{"formula": "type-A IrSi₂/Si interface with a doping concentration of 3 × 10²⁰ cm⁻³", "xc": "Our DFT code (LDA)", "energy barrier for electrons [eV]": 0.0545, "interfacial work of separation [J m-2]": 2.75, "depth of the Fermi energy within the bands of the slab itself [eV]": 0.00, "log10 of the n-type contact resistance-area product [Ω cm²]": -9.36, "base-10 logarithm of the contact resistivity to p-type material [Ω cm²]": -8.66}
{"formula": "Al on 3-plane AlP on Si(110)", "xc": "Our DFT code (r2SCAN)", "energy barrier for electrons [eV]": 1.05}
{"formula": "Ca–Si(110) contact with 2 ML of AlP inserted at the interface", "xc": "Our DFT code (LDA)", "energy barrier for electrons [eV]": 0.806, "log10 of the midgap density of states [per eV and cm²]": 13.79, "interfacial work of separation [J m-2]": 2.44}
{"formula": "Ti on P on GaP(110)", "xc": "Our DFT code (PBE)", "energy barrier for electrons [eV]": 1.58, "log10 of the midgap density of states [per eV and cm²]": 14.52}
{"formula": "Zr₃Si₅/Si (1/3 Ga in plane 1, doping 2.5 × 10²⁰ cm⁻³)", "xc": "PBEsol interface lineup with HSE06 bulk band edges including spin-orbit coupling", "energy barrier for electrons [eV]": 0.342}
{"formula": "Pt–Ge(110) contact with 2 ML of ZnSe inserted at the interface", "xc": "Our DFT code (LDA)", "energy barrier for electrons [eV]": 0.804, "log10 of the midgap density of states [per eV and cm²]": 13.77, "interfacial work of separation [J m-2]": 0.947}
{"formula": "B-type NiSi₂/Si (doping 3 × 10²⁰ cm⁻³)", "xc": "Our DFT code (r2SCAN)", "energy barrier for electrons [eV]": 0.683, "depth of the Fermi energy within the bands of the slab itself [eV]": 0.00, "base-10 logarithm of the contact resistivity to p-type material [Ω cm²]": -9.09}
{"formula": "Y₃Si₅-on-Si stack (La first at the interface, N_dop = 3 × 10²⁰ cm⁻³)", "xc": "VASP (PBE)", "energy barrier for electrons [eV]": 0.239, "depth of the Fermi energy within the bands of the slab itself [eV]": 0.00, "base-10 logarithm of the contact resistivity to p-type material [Ω cm²]": -8.78}
{"formula": "Ca contact on GaP(110) with 2 monolayers of Si in between", "xc": "Our DFT code (r2SCAN)", "energy barrier for electrons [eV]": 1.24}
{"formula": "Ag on 3-plane ZnS on GaAs(110)", "xc": "Our DFT code (r2SCAN)", "energy barrier for electrons [eV]": 1.14}
{"formula": "B-type CoSi₂/Si (doping 2 × 10²⁰ cm⁻³)", "xc": "PBEsol interface lineup with HSE06 bulk band edges including spin-orbit coupling", "energy barrier for electrons [eV]": 0.670}